| compound | space group | case | theory | result |
|---|---|---|---|---|
| BeCN2 | Cc | - | rev-vdW-DF2 | volume 9.1 Å³ per atom |
| tetragonal CuB4As3S2 | I-4m2, #119 | temperature: 300 | DFT-r2SCAN | lattice thermal conductivity along c at 300 K by the Boltzmann equation in r2SCAN 10.77 W/(m K) |